DFT (r2SCAN) gives a Ga atom (bonded to 4 O; 3.80 Å from the defect) at an O vacancy (charge +2; the missing O was bonded to 2 Ga and 1 Zn; nearest metals Ga at 1.6 Å, Zn at 1.9 Å, Zn at 2.5 Å, Ga at 2.8 Å and Zn at 3.1 Å) in InGaZnO<sub>4</sub> (amorphous) (remark: not checked against measurements; a learned potential made the glass; includes a lasting rearrangement of the glass; without the cell's charged background, about 0.2 eV higher per unit of positive charge; with the core hole its sign may differ) a Ga 1s binding energy shift in the initial-state approximation, relative to the Ga mean in the pristine film of 0.21 eV and a defect-induced initial-state shift in the Ga 1s binding energy of the same atom of 0.23 eV.

DFT (r2SCAN) gives a Ga atom (bonded to 5 O; 3.61 Å from the defect) at interstitial H (charge -1; as H on metal; nearest metals Ga at 1.7 Å, Ga at 1.8 Å, Ga at 2.6 Å, Ga at 3.2 Å and Ga at 3.4 Å) in Ga<sub>2</sub>O<sub>3</sub> (amorphous) (remark: not checked against measurements; a learned potential made the glass; usually not the lowest form at this charge; without the cell's charged background, about 0.2 eV higher per unit of positive charge; with the core hole its sign may differ) a Ga 1s binding energy shift in the initial-state approximation, relative to the Ga mean in the pristine film of -0.71 eV and a defect-induced initial-state shift in the Ga 1s binding energy of the same atom of -0.24 eV.

DFT (r2SCAN) predicts that a Ga atom (bonded to 5 O; 2.91 Å from the defect) at interstitial H (charge -1; as a hydroxyl; nearest metals In at 2.7 Å, In at 2.7 Å, Ga at 2.9 Å, In at 3.0 Å and In at 3.0 Å) in amorphous InGaO_x (In/Ga = 1/1) (remark: not checked against measurements; a learned potential made the glass; metals trap two of the electrons, and in HSE06 such forms are almost never as stable as charge +1; without the cell's charged background, about 0.2 eV higher per unit of positive charge; with the core hole its sign may differ) has a Ga 1s binding energy shift in the initial-state approximation, relative to the Ga mean in the pristine film of -0.08 eV and a defect-induced initial-state shift in the Ga 1s binding energy of the same atom of 0.20 eV.

DFT (r2SCAN) gives a Ga atom (neighbours O at 1.83, 1.87 and 1.92 Å; H at 1.60 Å; nearest metal In at 2.97 Å; 1.6 Å from the defect) at an O vacancy holding one H (charge +1; as H on metal; the missing O was bonded to 1 In, 1 Ga and 1 Zn; nearest metals Ga at 1.8 Å, In at 2.3 Å, Zn at 2.6 Å, Ga at 3.3 Å and Zn at 3.5 Å) in a-In–Ga–Zn–O with cation ratio In:Ga:Zn = 2:1:1 (remark: not checked against measurements; a learned potential made the glass; without the cell's charged background, about 0.2 eV higher per unit of positive charge; with the core hole its sign may differ) a Ga 1s binding energy shift in the initial-state approximation, relative to the Ga mean in the pristine film of 0.53 eV and a defect-induced initial-state shift in the Ga 1s binding energy of the same atom of 0.56 eV.